Simulation summary

- Ag1 Al2 I1 Se3 [Cm, #8], at the lattice parameters of AgAl$_2$S$_3$I: PBEsol theoretical band gap 1.4 eV
- FeC2N2Se2 [C2/m]: rVV10 (remark: not the ground state) D(E) averaged from about 0.4 eV below to about 0.4 eV above E$_F$ 0.469 states/eV per atom, spin polarisation near the Fermi level -57.82 %, polycrystalline shear modulus in the Voigt-Reuss-Hill approximation 11.86 GPa, VRH Young's modulus 30.59 GPa, maximum zone-centre vibrational frequency of the computational cell 2047 cm-1, maximum spin magnetic moment on a single atom 3.188 μB
- Fr2KScBr2Cl4 [I4/mmm]: PET-MAD-S 1.6 (machine-learned potential) incompressibility 18 GPa
- Fe1 Mg3 Sc2 [P4/mmm, #123]: MACE-MPA-0 (machine-learned potential) (remark: without LO-TO splitting) highest-frequency Γ mode without LO–TO splitting 239 cm-1
- Cl4 Na2 Zn1 [Cmmm, #65]: WC formation energy -1.5 eV/atom
- vacancy-ordered double perovskite Cs$_2$ZrBr$_6$: LDA one-third of the trace of the high-frequency dielectric tensor 3.505, polarization-averaged long-wavelength refractive index 1.872, extraordinary minus ordinary refractive index 0.000
- CoRhSi4 [P4/mmm]: PBEsol incompressibility 177 GPa
- CoP [Pnma]: PBEsol λ$_{ep}$ 0.277, electron mean free path λ (300 K) 6.279 nm